First-principles data

Calculations on Si2Cl6 adsorbed on non-crystalline Si3N4 with 4.3 surface NH2 and 4.3 surface NH per square nanometer (1.16 nm² cell) with r2SCAN+rVV10 (remark: includes a surface proton's move; one patch of a glass that a learned potential made; the slab has a lower form) yield a μ_cell(after adsorption) − μ_cell(before adsorption), positive for the positive end outward of -1.08 e Å, a zero-point energy (ZPE) contribution to the adsorption energy of 0.08 eV and an adsorption entropy from harmonic vibrational frequencies at 250 °C and 1 bar of -215 J/(mol K).
Calculations on (diethylamino)trimethylsilane adsorbed on a-SiO2 with an OH site density of 4.1 sites/nm² (1.45 nm² cell) with r2SCAN+rVV10 (remark: one patch of a glass that a learned potential made; the slab has a lower form) yield a μ_cell(after adsorption) − μ_cell(before adsorption), positive for the positive end outward of 0.51 e Å, a zero-point energy (ZPE) contribution to the adsorption energy of 0.04 eV and an adsorption entropy from harmonic vibrational frequencies at 250 °C and 1 bar of -206 J/(mol K).
With r2SCAN+rVV10, we obtain for CF3COOH adsorbed on a-HfO2 with an OH site density of 6.7 sites/nm² (1.19 nm² cell) (remark: one patch of a glass that a learned potential made) a μ_cell(after adsorption) − μ_cell(before adsorption), positive for the positive end outward of -0.04 e Å, a zero-point energy (ZPE) contribution to the adsorption energy of 0.00 eV and an adsorption entropy from harmonic vibrational frequencies at 250 °C and 1 bar of -193 J/(mol K).
Calculations on benzenethiol adsorbed on bare (111) face of copper (0.88 nm² cell) with r2SCAN+rVV10 yield a μ_cell(after adsorption) − μ_cell(before adsorption), positive for the positive end outward of 0.50 e Å, a ΔΦ of -1.02 eV, a zero-point energy (ZPE) contribution to the adsorption energy of 0.02 eV and an adsorption entropy from harmonic vibrational frequencies at 250 °C and 1 bar of -173 J/(mol K).
Calculations on tetrakis(ethylmethylamido)hafnium adsorbed on bare TiN(100) (1.16 nm² cell) with r2SCAN+rVV10 (remark: crowded by its periodic images) yield a μ_cell(after adsorption) − μ_cell(before adsorption), positive for the positive end outward of 0.27 e Å, a ΔΦ of -0.46 eV, a zero-point energy (ZPE) contribution to the adsorption energy of 0.13 eV and an adsorption entropy from harmonic vibrational frequencies at 250 °C and 1 bar of -323 J/(mol K).
With r2SCAN+rVV10, we obtain for aniline adsorbed on bare amorphous Al2O3 (1.11 nm² cell) (remark: one patch of a glass that a learned potential made) a μ_cell(after adsorption) − μ_cell(before adsorption), positive for the positive end outward of 0.77 e Å, a zero-point energy (ZPE) contribution to the adsorption energy of 0.09 eV and an adsorption entropy from harmonic vibrational frequencies at 250 °C and 1 bar of -189 J/(mol K).